We ran DFT-r2SCAN on the neutral In vacancy (V_In) in ordered In0.5Ga0.5P in No. 156 (supercell size: 36 atoms) and found that its mean radial shift ⟨Δr⟩ of the defect's first neighbours (negative if inward) is -0.272 Å and its greatest distance moved by any host atom is 0.337 Å.